compound & space group & system & theory & remark & result \\
\hline
monoclinic HfO$_{2}$ & P2$_{1}$/c & $\mathrm{Ti_{Hf}}$–$\mathrm{S_{O}}$ pair, charge -1, spin 1/2, on the O site with 3 Hf at a mean 2.08 Å, about C1 symmetry, nucleus: Ti with 5 O at 1.91 to 2.20 Å and 1 S at 2.31 Å, part of the defect and with the most spin & DD-PBE0 on HSE06 geometries & not checked against measurements & quadrupole coupling constant eQV_zz/h for titanium-47 48.2 MHz \\
α-cristobalite SiO$_{2}$(101) surface with 4.9 single silanol groups per nm² & - & band of the C-O stretch of CO bonded to Ru (the higher in wavenumber of 2 such; one mode per cell) at the reacting site after the step O-Ru(C5H5)(CO)2* + H2O → O-Ru(OH)(CO)2* + CpH (earlier: RuCpEt(CO)2 binds at O-H and loses Et as C2H6), computational cell 1.6 nm² in area & rev-vdW-DF2 & such values missed their lab check in r2SCAN+rVV10; the product may have lower forms & wave number (harmonic) 2077 cm^-1 \\